DFT results

According to r²SCAN, La2Pt4Ga3 in Cmce, orthorhombic has a total magnetic moment per atom of 0.00 μB/atom.

According to r²SCAN, Co3Be2B in Cmmm, orthorhombic has a total magnetic moment per atom of 0.00 μB/atom.

According to r²SCAN, Gd2OSe2 in Pnma, orthorhombic has a total magnetic moment per atom of 0.00 μB/atom.

According to r²SCAN, MnNiSi2 in P21/m has a total magnetic moment per atom of 0.00 μB/atom.

According to r²SCAN, Rh2MoO6 in P42/mnm, tetragonal has a total magnetic moment per atom of 0.00 μB/atom.

At the r²SCAN level, TiNb3C4 in Cmmm, orthorhombic shows a total magnetic moment per atom of 0.00 μB/atom.

According to r²SCAN, HgGa2Se3 in P21/m, monoclinic has a total magnetic moment per atom of 0.00 μB/atom.

At the r²SCAN level, Sr3Rh4Si4 in I-43m, cubic shows a total magnetic moment per atom of 0.00 μB/atom.